Within HSE06, a (100)-oriented surface of Au4In [I4/m] (thickness t = 13.2 Å) is found to have an electronic DOS in a window of about ±0.2 eV centered on the Fermi energy of 0.222 states/eV per atom. A (110)-oriented surface of rocksalt DyS (thickness t = 3.9 Å) was studied in PBEsol (remark: not the ground state), where its electronic DOS in a window of about ±0.2 eV centered on the Fermi energy equals 3.253 states/eV per atom, its spin polarization around the Fermi energy equals -86.49 % and its maximum local spin moment equals 4.434 μB. Within PBEsol, a (110)-oriented surface of AuLa5 [P4/mmm] (thickness t = 10.5 Å) is found to have an electronic DOS in a window of about ±0.2 eV centered on the Fermi energy of 1.424 states/eV per atom. A (100)-oriented surface of CoFeNiPt [I-4m2] (thickness t = 5.5 Å) was studied in r2SCAN, where its electronic DOS in a window of about ±0.2 eV centered on the Fermi energy equals 0.818 states/eV per atom, its spin polarization around the Fermi energy equals -62.38 % and its maximum local spin moment equals 3.317 μB.